With DD-PBE0 on HSE06 geometries, we obtain for S on O's site in monoclinic ZrO2 (P21/c) (charge -1, spin 1/2, on the O site with 3 Zr at a mean 2.09 Å, about C1 symmetry, nucleus: S with 4 Zr at 2.39 to 3.07 Å and 2 O at 2.69 to 2.72 Å, part of the defect, 2.42 Å from the atom with the most spin) (remark: the isotropic part lacks core polarization) an isotropic ³³S hyperfine coupling a of -3.69 MHz and an axial ³³S hyperfine coupling b (A∥ = a + 2b) of -0.18 MHz.
With r2SCAN+rVV10, we obtain for Br-substituted H/4H-SiC(000-1) (one H atop each outermost C, 12.2 H per nm² replaced) (cell area 0.98 nm²) (remark: a rebuilt layer, which a real surface needn't reach; on the hexagonally stacked one of this polytype's two terraces) a mean Bader charge (added Br bonded to 1 Si) of -0.71 e and a mean Br-Si bond length (added Br bonded to 1 Si) of 2.171 Å.